First-principles data

Compound; Space group; Functional; Remark; Highest optical phonon frequency at Γ [cm^-1]
NaLiTa2O6; Fm-3m, #225; DFT (PBEsol); without LO-TO splitting; 984
AgSnN; P6_3mc, #186; DFT (PBEsol); without LO-TO splitting; 457